{"compound": "gaseous MnCp(CO)(NCMe)", "system": "name: (acetonitrile)(carbonyl)(cyclopentadienyl)manganese", "method": "PBE0-D3(BJ)//ωB97X-D3(BJ)", "remark": "the singlet is spin-contaminated, so the true gap is probably about twice this; a ground state's spin is unsure", "ΔE(triplet → singlet) excluding zero-point energy [eV]": 0.38}
{"compound": "gaseous WCl5(NMe3)⁻", "system": "triplet, anion of: pentachloro(trimethylamine)tungsten", "method": "B2GP-PLYP-D3(BJ)//ωB97X-D3(BJ)", "remark": "the singlet is spin-contaminated, so the true gap is probably about twice this", "ΔE(triplet → singlet) excluding zero-point energy [eV]": 0.34}
{"compound": "gaseous CoCp(CO)(OH2)", "system": "name: aqua(carbonyl)(cyclopentadienyl)cobalt", "method": "PBE0-D3(BJ)//ωB97X-D3(BJ)", "remark": "the singlet is spin-contaminated, so the true gap may differ much; a ground state's spin is unsure", "ΔE(triplet → singlet) excluding zero-point energy [eV]": 0.37}